First-principles data

Zr2SSeTe2 (P3m1) by r2SCAN+rVV10 => volume 27.7 A^3/atom
Ba4PBiO (I4mm) by DFT-PBEsol => directional harmonic mean hole mass ⟨1/m_h*⟩⁻¹ 0.223 m_0, Voigt–Reuss–Hill shear modulus 17.55 GPa, VRH-averaged elastic modulus E 45.50 GPa, C11 59.83 GPa, C12 30.53 GPa
AlGa₅N₄Sb₂ (Pmm2) by DFT (r2SCAN) (remark: without LO-TO splitting) => highest-frequency Γ mode without LO–TO splitting 694 1/cm
Cs2SrF4 (I4/mmm), -1% biaxial strain in the (001) plane by HISS+SOC => calculated energy band gap 8.67 eV
Cs₂SiGeH₆ (Pm), at the lattice parameters of Rb₂SiGeH₆ by DFT-PBEsol => lowest Γ-point phonon frequency excluding acoustic modes (imaginary reported as negative) 31.23 1/cm, average high-frequency dielectric constant 4.356, mean long-wavelength refractive index 2.087
GaCuCa₂ (Fm-3m) by vdW-DF3-opt1 (remark: without LO-TO splitting) => highest-frequency Γ mode without LO–TO splitting 205 1/cm
ZnBe₃SeTe₃ (Pm) by DFT-PBEsol => directional harmonic mean hole mass ⟨1/m_h*⟩⁻¹ 0.271 m_0
PbCa₄Te₅ (I4/mmm), pressure: 0.5 GPa by DFT-PBEsol (remark: without LO-TO splitting) => highest-frequency Γ mode without LO–TO splitting 189 1/cm
CuNiCaLa (Amm2) by hybrid DFT (HSE06) (remark: doubtful: it includes the strain energy of another functional's geometry) => enthalpy of formation -0.17 eV/atom
Ti₂PbCaO₆ (Amm2) by WC (remark: doubtful: it relaxed to a cell whose proportions differ from the given one's by over 8%) => enthalpy of formation -2.89 eV/atom
ordered InP₀.₅As₀.₅ (R3m), (0001) in-plane biaxial strain of +3% by GFN1-xTB (tight binding) => volume 28.2 A^3/atom
NiAs-type BiPt by DFT (r2SCAN) => N(E) within ~0.4 eV of E_F 0.474 states/eV per atom, highest Γ-point phonon frequency of the simulation cell 125.9 1/cm
Ga₂Au₂CaSr (P-3m1), ε = +1.5% along [1-100], all other strain components zero by SevenNet-0 (machine-learned potential) => lowest Γ-point phonon frequency excluding acoustic modes (imaginary reported as negative) 39.77 1/cm
Nb₂TiC₂ (Immm) by MS1 => volume 12.9 A^3/atom
TaNaOCl₄ (C2), (100) in-plane biaxial strain of -0.8% by HSE06+D3(BJ) (remark: doubtful: the cell's symmetry or starting geometry may have kept it from a lower structure) => lowest Γ-point phonon frequency excluding acoustic modes (imaginary reported as negative) -47.00 1/cm
Al2BiSe (R-3m) by PET-MAD-S 1.6 (machine-learned potential) => volume 22.8 A^3/atom